DFT results

Crystal; Space group; Case; Functional; Remark; Substitution energy [eV]
L12 NbRu3; Pm-3m; Sc substituting for Nb, 1 in 8; HSE; doubtful: it includes the strain energy of another functional's geometry; 0.61